Calculated properties

With r²SCAN with HSE06 band edges, we obtain for a substitutional vanadium impurity at the Pd site in Ca2PdO4 (Pbam) (in equilibrium with the competing phases the host would decompose into) (remark: further charges may be stable) an E_form at the VBM (q = +1) of 0.19 eV and an E_form at the VBM (q = 0) of 1.59 eV.
With r²SCAN with HSE06 band edges, we obtain for a substitutional S impurity at the N site (S_{N}) in Sr2TaN3 (Cmc21) (8b position, fractional coordinates 0.14, 0.2, 0.53, optimal growth conditions for forming the defect) (remark: further charges may be stable) an E_form at the VBM (q = +1) of -0.26 eV.
With r²SCAN with HSE06 band edges, we obtain for Zn on C's site in C (Fd-3m) (in the growth that favours it most) an E_form at the VBM (q = -1) of 12.04 eV and an E_form at the VBM (q = -2) of 15.27 eV.
With r²SCAN with HSE06 band edges, we obtain for a substitutional Mo impurity at the Nb site (Mo_{Nb}) in Nb2O2(SO4)3 (Pna21) (Wyck. 4a, frac. coords. 0.06 0.12 0, most defect-favoring growth limit) (remark: Its formation energy is below zero at every Fermi level, so either the crystal takes up this defect in bulk, or a competing phase that would limit it isn't listed) an E_form at the VBM (q = +1) of -2.52 eV, an E_form at the VBM (q = 0) of -0.25 eV and an E_form at the VBM (q = -1) of 4.14 eV.